Within HSE06, (NH₄)₆Tl₃Mg₈RuF₂₇ (P1, No. 1) is found to have a calculated band gap with spin-orbit coupling of 4.00 eV, a density of 4.10 g/cm³ and an energy above competing phases of 42 meV/atom. Y₂₃CuAl₈O₄₈ (P1, No. 1) was studied in HSE06, where its calculated band gap with spin-orbit coupling equals 2.31 eV.